Sc6NiGa5 (No. 65) by r2SCAN meta-GGA -> elastic stiffness constant C44 71.6 GPa, elastic stiffness constant C55 73.5 GPa, elastic stiffness constant C66 15.9 GPa
Sc2Zn5Al (Amm2) by r2SCAN meta-GGA -> elastic stiffness constant C44 37.9 GPa, elastic stiffness constant C55 23.5 GPa, elastic stiffness constant C66 64.9 GPa
PrMnB4 (No. 55) by r2SCAN meta-GGA -> elastic stiffness constant C44 160 GPa, elastic stiffness constant C55 162 GPa, elastic stiffness constant C66 164 GPa
Y2GeS (No. 141) by r2SCAN meta-GGA -> elastic stiffness constant C11 192 GPa, elastic stiffness constant C12 25.3 GPa, elastic stiffness constant C13 24.5 GPa, elastic stiffness constant C33 177 GPa, elastic stiffness constant C44 40.7 GPa, elastic stiffness constant C66 45.9 GPa